Computed values

With LDA, we obtain for ScIn2GaO6 in R3 (-2.4% (0001) biaxial strain) a calculated E_gap of 2.56 eV.